Simulation summary

Within PET-OMAD-S (machine-learned potential), a Ga substitutional on Si (GaSi) (site 5 of 5) in ordered Si$_{0.5}$Ge$_{0.1}$Sn$_{0.4}$ (C2, monoclinic) (on 1 of 15 sublattice sites) is found to have a substitution energy E$_{sub}$ of -0.11 eV.
the Ti-Ni-Al compound TiNi$_{2}$Al (P6$_{3}$/mmc, hexagonal) was studied in AM05, where its electronic density of states near the Fermi level (within about 0.4 eV) equals 0.703 states/eV per atom.
Within DFT-LDA, a neutral F interstitial ($\mathrm{F_{i}}$) in sodium hexafluorobismuthate (R$\bar{3}$, rhombohedral) (relative to the pure elements, supercell of 32 atoms) (remark: doubtful: it includes the strain energy of another functional's geometry) is found to have an E$_{f}$ of 0.74 eV.
Within DFT-LDA, MgZnO2 (Pmmn) (remark: doubtful: it includes the strain energy of another functional's geometry) is found to have an E$_{form}$ of -2.45 eV per atom.